crystal  space group  system  functional  remark  result
Ba3GeO5  I4/mcm  oxygen-site vacancy (V_O), site 4c at 0 0 0, in the growth that favours it most  r2SCAN with HSE06 band edges  further charges may be stable; The perfect crystal gains by a distortion that a defect or a carrier set off in another calculation, so it is probably unstable at 0 K, and these numbers are for the undistorted form  formation energy ΔEf with the Fermi level at the center of the bandgap 0.29 eV
PbB4O7  Pmn2_1  thallium atom occupying a lead lattice site (Tl_Pb), in the growth that favours it most  r2SCAN with HSE06 band edges  -  formation energy ΔEf with the Fermi level at the center of the bandgap -0.02 eV
ZnSe2O5  Pbcn  carbon atom occupying an oxygen lattice site (C_O), site 4c at 0 0.43 0.25  r2SCAN with HSE06 band edges  further charges may be stable  no. of unpaired electrons for defect charge +4 0.00; no. of unpaired electrons for defect charge +3 1; no. of unpaired electrons for defect charge +2 0.00; no. of unpaired electrons for defect charge +1 1; no. of unpaired electrons for defect charge 0 0.00; no. of unpaired electrons for defect charge -2 0.00
ZrOTe  P4/nmm  tellurium-site vacancy (V_Te)  r2SCAN+rVV10 with HSE06 band edges  further charges may be stable  (2+/0) charge transition level above the VBM 0.91 eV; (2+/0) charge transition level below the CBM 0.38 eV
Ca3Ge2As4  P2_1/c  oxygen atom occupying an arsenic lattice site (O_As), site 4e at 0.0 0.56 0.75  r2SCAN with HSE06 band edges  -  (+/-) charge transition level above the VBM 0.55 eV; (+/-) charge transition level below the CBM 0.67 eV
Cd3ZnTe4  I-42m  interstitial H  r2SCAN+rVV10 with HSE06 band edges  -  (+/-) charge transition level above the VBM 1.01 eV; (+/-) charge transition level below the CBM 0.70 eV
CaBe2As2  P-3m1  (10-12)-oriented surface, terminated by As over Be  r²SCAN  -  E_CBM − ESS (lowest unoccupied surface state) 0.20 eV; mean in-plane tensile surface stress 0.4 N/m
Y3Pt2Ga9  Immm  (100)-oriented surface, terminated by Y3Pt2Ga9 over Y3Pt2Ga9  r²SCAN  -  mean in-plane tensile surface stress 2.9 N/m
Y5Ir2  C2/c  (110) surface, ending in Y over Ir  r²SCAN  -  mean in-plane tensile surface stress 0.5 N/m
AgCd2AlTe4  I-42m  strontium atom occupying a silver lattice site (Sr_Ag)  r2SCAN+rVV10 with HSE06 band edges  -  (+/0) charge transition level above the VBM 1.81 eV; (+/0) charge transition level below the CBM 0.02 eV
rocksalt MgO  -  copper hopping between interstitial positions, +1 charge state  RPA+ on HSE06's orbitals  this method missed its lab check  barrier to long-range migration in 3D 0.30 eV
LaCuOSe  P4/nmm  (001)-oriented surface, terminated by a half-occupied layer of Cu over Se, from the bulk band edges  r²SCAN  -  VBM depth below vacuum 5.14 eV